IGZO [#10], Li(Zn)-Sn(Ga), Ga and Zn ordered in rows, charge 0, atom: Li with 5 O at 1.92 to 2.47 Å, part of the defect by r²SCAN ΔSCF (remark: such values missed their lab check, which had only other elements) => Li 1s XPS chemical shift vs. Li on the Zn site (q = -1) 0.52 eV, Li 1s initial-state CLS vs. Li_Zn (q = -1) 0.49 eV, final-state relaxation contribution to the Li 1s BE shift (reference: Li on the Zn sublattice at charge -1) 0.03 eV
wurtzite ZnO [P63mc], N on O's site next to interstitial Li, charge 0, atom: Li with 2 O at 1.91 Å, 1 N at 1.93 Å and 6 Zn at 2.40 to 2.41 Å, part of the defect by r²SCAN ΔSCF (remark: such values missed their lab check, which had only other elements) => Li 1s XPS chemical shift vs. Li on the Zn site (q = -1) 1.57 eV, Li 1s initial-state CLS vs. Li_Zn (q = -1) 2.16 eV, final-state relaxation contribution to the Li 1s BE shift (reference: Li on the Zn sublattice at charge -1) -0.59 eV